Calculated properties

We ran r2SCAN on a (105) slab of Ac2SnTe [I41/amd] and found that its surface energy is 0.67 J/m2.
When the (001) surface of Mg2Hg2CdSe5 [I-4m2] is calculated with r²SCAN+rVV10, the surface energy is 0.27 J/m2.